We ran hybrid DFT (HSE06) on LiGa2SbSe2 (I-4m2) and found that its computed min. direct gap is 0.87 eV and its crystallographic density D$_{x}$ is 4.66 g/cm3.
We ran r2SCAN+rVV10 on CsS$_{2}$Sb (C2/c, monoclinic) and found that its min. optical phonon freq. (Γ point) is 20 cm-1 and its wavenumber of the highest vibrational mode at the Brillouin zone center with TO–LO splitting is 351 cm-1.
When As$_{4}$Ga$_{4}$Sr (P$\bar{3}$m1, trigonal) is calculated with DFT (r2SCAN), the crystallographic density D$_{x}$ is 5.18 g/cm3, the E$_{hull}$ (compound itself excluded from the hull) is 36 meV per atom and the cohesive energy per atom is 3.34 eV per atom.
We ran r2SCAN+rVV10 on AuBaSb (P6$_{3}$/mmc, hexagonal) and found that its net magnetic moment μ is 0.0 μ_B/atom.
We ran DFT (r2SCAN) on KInCl4 (I41/a) and found that its ΔE$_{f}$ is -1.7 eV per atom.
When BaIn$_{4}$Yb (P$\bar{6}$m2, hexagonal) is calculated with DFT-PBE, the net magnetic moment μ is 0.0 μ_B/atom.
When TbH2 (Fm-3m) is calculated with DFT (r2SCAN), the crystallographic density D$_{x}$ is 7.51 g/cm3, the E$_{hull}$ (compound itself excluded from the hull) is -26 meV per atom and the electronic density of states at the Fermi level N(E$_{F}$) is 0.22 per eV per atom. When it is measured, the density is 7.4 g/cm³ (fluorite).
We ran DFT (r2SCAN) on rubidium calcium fluorocarbonate (RbCa(CO$_{3}$)F) (P$\bar{6}$m2, hexagonal) (remark: without LO-TO splitting) and found that its maximum zone-center phonon frequency (no LO-TO splitting) is 1476 cm-1.